optB88-vdW//r2SCAN+rVV10 gives tetrakis(ethylmethylamido)hafnium adsorbed on a full inhibitor layer of acetic acid (bound by AcOH → C2H3O2* + ½ H2; 7.6 per nm²), less one molecule per cell, on bare Ru(0001) (1.57 nm² cell) (remark: not checked against measurements) a molecular adsorption energy (negative if bound) of -0.94 eV.
PBE0-D3(BJ)//ωB97X-D3(BJ) gives ion-pair production in the gas phase (e + GaH3(NH3) → NH3⁺ + GaH3⁻ + e) (remark: not checked against measurements) a thermochemical threshold energy at 0 K of 10.50 eV.
LDA gives Hf0.5Zr0.5O2:Sc (Pca2₁, 6.25% cation-site substitution, 1.56% of O sites vacant for charge balance) (biaxially strained (+1%) (111) film, one Hf15Zr15Sc2O63 special quasi-random supercell, monodomain state, direction 1 the long axis and direction 3 the polar axis, with P measured from fluorite) (remark: not checked against measurements) an elastic constant C44 of 81 GPa, an elastic constant C55 of 82 GPa and an elastic constant C66 of 118 GPa.
rev-vdW-DF2 predicts that hfac* + CH3CH2OH* → Hhfac* + CH3CH2O* on Cu(111) (Hhfac: hexafluoroacetylacetone (enol), hfac: hexafluoroacetylacetonate) (remark: not checked against measurements) has a reaction energy (each species adsorbed separately) of 0.01 eV.